DFT results

| Crystal | Symmetry | Method | DOS near EF (about ±0.2 eV) [states/eV per atom] |
|---|---|---|---|
| tetragonal Nb2HfN | P4/nmm | HSE06 | 0.605 |